In experiments on CaF2 (Fm-3m), a = 5.463 Å (cubic, 300 K) and the density is 3.19 g/cm³ (single crystal). We ran r²SCAN on CaF2 (Fm-3m) and found that its lattice constant a is 5.451 Å, its density is 3.201 g/cm³ and its mean distance to the nearest neighbour is 2.360 Å. Measurements on Cu (Fm-3m) find a = 3.615 Å (fcc) and a density of 8.93 g/cm³ (wire). When fcc Cu is calculated with PBEsol, the lattice constant a is 3.568 Å, the density is 9.291 g/cm³, the mean distance to the nearest neighbour is 2.523 Å and the mean distance from Cu to its 12 nearest neighbours is 2.523 Å.